[BEEF-vdW] CdSc2CSn (P4/mmm, No. 123): near-Fermi-level density of states (DOS, window half-width ≈ 0.2 eV) = 0.288 states/eV per atom, G_VRH = 57.67 GPa, Hill-averaged Young's modulus = 141.6 GPa, second-order elastic constant C11 = 185.8 GPa, second-order elastic constant C12 = 41.54 GPa, second-order elastic constant C13 = 45.37 GPa
[WC] CaAuSb (P63mc), +1.6% biaxial strain in the (10-10) plane: near-Fermi-level density of states (DOS, window half-width ≈ 0.2 eV) = 0.046 states/eV per atom, energy relative to the unstrained structure = 3.619 meV atom⁻¹, mean biaxial stress (tension positive) = 1.474 GPa
[optB86b-vdW] Zr2TaS6 (C2/m, No. 12): near-Fermi-level density of states (DOS, window half-width ≈ 0.2 eV) = 0.344 states/eV per atom
[rSCAN] RhSi2 (Fm-3m, No. 225): near-Fermi-level density of states (DOS, window half-width ≈ 0.2 eV) = 0.327 states/eV per atom, mean magnitude of the group velocity on the Fermi surface = 8.598 10⁵ m/s
[hybrid DFT (HSE06)] Y6FeBi2 (P-62m, No. 189): near-Fermi-level density of states (DOS, window half-width ≈ 0.2 eV) = 0.563 states/eV per atom, spin polarization around the Fermi energy = 57.92 %, maximum local spin moment = 2.908 μ_B
[DFT (PBEsol)] Mo2B (P-31m): near-Fermi-level density of states (DOS, window half-width ≈ 0.2 eV) = 0.528 states/eV per atom
[DFT (PBEsol)] La3O (R-3c): near-Fermi-level density of states (DOS, window half-width ≈ 0.2 eV) = 1.274 states/eV per atom
[PBEsol+SOC] SrCaPt4Sb4 (P4mm, No. 99): near-Fermi-level density of states (DOS, window half-width ≈ 0.2 eV) = 0.500 states/eV per atom
[TM] MoWCu2Rh2 (Imm2, No. 44): near-Fermi-level density of states (DOS, window half-width ≈ 0.2 eV) = 1.030 states/eV per atom
[TASK] V4CrMn (P4/mmm, No. 123), (100) biaxial strain, ε = +2.4%: near-Fermi-level density of states (DOS, window half-width ≈ 0.2 eV) = 0.785 states/eV per atom
[hybrid DFT (HSE06)] SrAg5 (F-43m, No. 216): near-Fermi-level density of states (DOS, window half-width ≈ 0.2 eV) = 0.398 states/eV per atom, G_VRH = 13.18 GPa, Hill-averaged Young's modulus = 36.80 GPa, second-order elastic constant C11 = 74.07 GPa, second-order elastic constant C12 = 51.52 GPa, second-order elastic constant C44 = 14.62 GPa
[SCAN] Li2MoF6 (lithium hexafluoromolybdate(IV)) (P312, No. 149): near-Fermi-level density of states (DOS, window half-width ≈ 0.2 eV) = 0.859 states/eV per atom, spin polarization around the Fermi energy = 100 %, maximum local spin moment = 1.738 μ_B
[hybrid DFT (HSE06)] CsZn4Bi2As (P4/mmm, No. 123): near-Fermi-level density of states (DOS, window half-width ≈ 0.2 eV) = 0.128 states/eV per atom
[PBEsol+SOC] EuIr2Sb2 (I4/mmm, No. 139), at the lattice parameters of EuNi2Sb2: near-Fermi-level density of states (DOS, window half-width ≈ 0.2 eV) = 1.260 states/eV per atom, maximum local spin moment = 6.474 μ_B, maximum on-site orbital magnetic moment (absolute value) = 0.328 μ_B
[DFT (LDA)] NbSn2S6 (C2/m, No. 12), uniaxially strained by -3% along [001]: near-Fermi-level density of states (DOS, window half-width ≈ 0.2 eV) = 0.239 states/eV per atom
[r2SCAN+SOC] TaMoSi2C4 (P3m1, No. 156): near-Fermi-level density of states (DOS, window half-width ≈ 0.2 eV) = 0.397 states/eV per atom
[DFT (PBEsol)] Ru3PtAl4 (R-3m, No. 166), (0001) biaxial strain, ε = -0.75%: near-Fermi-level density of states (DOS, window half-width ≈ 0.2 eV) = 0.389 states/eV per atom, energy relative to the unstrained structure = 2.131 meV atom⁻¹, mean biaxial stress (tension positive) = -3.333 GPa
[TM] TiRu2Al5 (Cm, No. 8): near-Fermi-level density of states (DOS, window half-width ≈ 0.2 eV) = 0.579 states/eV per atom
[AM05] Cu3Se2 (R32, No. 155), (0001) biaxial strain, ε = +2.4%: near-Fermi-level density of states (DOS, window half-width ≈ 0.2 eV) = 0.735 states/eV per atom
[DFT (r2SCAN)] EuAgSeF (P4/nmm, No. 129) (remark: doubtful: the average over energy may be far from the value at the Fermi level itself, and can even change the other way): near-Fermi-level density of states (DOS, window half-width ≈ 0.2 eV) = 2.018 states/eV per atom
[DFT (r2SCAN)] Pd2Au3AgIn3 (P-62m), at 10 GPa: near-Fermi-level density of states (DOS, window half-width ≈ 0.2 eV) = 0.278 states/eV per atom
[DFT (LDA)] Cu4AuSn (C2, No. 5): near-Fermi-level density of states (DOS, window half-width ≈ 0.2 eV) = 0.269 states/eV per atom
[DFT (PBEsol)] CoAu5 (Cmmm, No. 65), at the lattice parameters of CoPt5 (remark: doubtful): near-Fermi-level density of states (DOS, window half-width ≈ 0.2 eV) = 0.902 states/eV per atom
[DFT (r2SCAN)] Y3CoAl3Si2 (P-62m, No. 189): near-Fermi-level density of states (DOS, window half-width ≈ 0.2 eV) = 0.264 states/eV per atom
[DFT (r2SCAN)] CaLaMg4Cu4 (P-1, No. 2), at the lattice parameters of CaScMg4Cu4: near-Fermi-level density of states (DOS, window half-width ≈ 0.2 eV) = 0.460 states/eV per atom
[DFT (LDA)] Ag2Al3 (I4/mmm, No. 139), at the lattice parameters of Cu2Al3: near-Fermi-level density of states (DOS, window half-width ≈ 0.2 eV) = 0.360 states/eV per atom
[DFT (LDA)] NbNi2Si2 (I4/mmm, No. 139): near-Fermi-level density of states (DOS, window half-width ≈ 0.2 eV) = 0.562 states/eV per atom
[DFT (PBEsol)] PdNi2SnIn6 (Pm, No. 6): near-Fermi-level density of states (DOS, window half-width ≈ 0.2 eV) = 0.387 states/eV per atom
[AM05] NiAg5 (Cmmm): near-Fermi-level density of states (DOS, window half-width ≈ 0.2 eV) = 0.375 states/eV per atom
[AM05] rocksalt mercuric oxide (Fm-3m, No. 225): near-Fermi-level density of states (DOS, window half-width ≈ 0.2 eV) = 0.392 states/eV per atom, mean magnitude of the group velocity on the Fermi surface = 3.272 10⁵ m/s
[DFT (PBEsol)] La2RhCd4Ge2 (I4/mmm, No. 139): near-Fermi-level density of states (DOS, window half-width ≈ 0.2 eV) = 0.533 states/eV per atom, G_VRH = 34.68 GPa, Hill-averaged Young's modulus = 89.60 GPa, second-order elastic constant C11 = 117.2 GPa, second-order elastic constant C12 = 45.86 GPa, second-order elastic constant C13 = 52.54 GPa
[DFT (PBEsol)] Ti6CrSb2 (Amm2), at 3 GPa (remark: doubtful: the average over energy may be far from the value at the Fermi level itself, and can even change the other way): near-Fermi-level density of states (DOS, window half-width ≈ 0.2 eV) = 1.086 states/eV per atom